Simulation summary

| Crystal | Symmetry | Case | Method | Result |
|---|---|---|---|---|
| AgCuZnSnSe₄ | I4̄ | N_Se defect | r2SCAN+rVV10 with HSE06 band edges | (0/-1) level relative to the valence band maximum 0.03 eV; (0/-1) level's depth below the conduction band minimum 0.76 eV |
| Ba₃Sc(CO₃)F₇ | Cmcm | Hᵢ defect | r2SCAN with HSE06 band edges | (+1/-1) level relative to the valence band maximum 4.29 eV; (+1/-1) level's depth below the conduction band minimum 2.86 eV |
| 4H-SiC | P63mc | As on Si's site next to interstitial C | r2SCAN meta-GGA | (+3/+2) level relative to the valence band maximum -0.11 eV; (+2/+1) level relative to the valence band maximum 0.51 eV; (+1/0) level relative to the valence band maximum 1.46 eV; (0/-1) level relative to the valence band maximum 1.80 eV |
| Mg2In2Se5 | P-3m1 | interstitial H | DD-RSH-CAM | (+1/-1) level relative to the valence band maximum 1.66 eV; (+1/-1) level's depth below the conduction band minimum 0.21 eV |